Computed values

Calculations on Al2GaPAs2 (Imm2) with HSE06+D3(BJ) yield a theoretical E$_g$ of 2.1 eV. With r2SCAN meta-GGA, we obtain for Ag2SiTe3 (Imm2) (-0.75% uniaxial strain along [100]) a d$_{max}$ from Te to its first coordination shell of 2.797 angstrom. Calculations on Ti2NbSiGe5 (C2) (under 8 GPa) with HSE03 yield a density of states within about 0.2 eV of the Fermi energy of 0.260 states/eV per atom. With r2SCAN meta-GGA, we obtain for copper zinc tin selenide (I$\bar{4}$2m) (shear strain of +6.75% between the [110] and [001] directions) an average distance from each atom to its closest neighbor of 2.430 angstrom, a shortest bond length from Se to its first coordination sphere of 2.399 angstrom and a d$_{max}$ from Se to its first coordination shell of 2.610 angstrom. Calculations on VSiC$_2$ (P3m1) with DFT (PBEsol) yield a density of states within about 0.4 eV of the Fermi energy of 0.376 states/eV per atom. In the lab, unstrained HgO (Pnma) shows a band gap of 2.2 eV. With DD-r2SCANH, we obtain for montroydite (mercury monoxide) (Pnma) ([010] axis strained uniaxially by -0.8%) a theoretical E$_g$ of 2.4 eV. With TASK, we obtain for Mg$_3$VO$_4$ (Cmmm) a net magnetic moment μ of 0.0 μB per atom. With r2SCAN+rVV10, we obtain for Mg2MnIBr5 (Cm) (spins alternating (001) planes) a net magnetic moment μ of 0.0 μB per atom.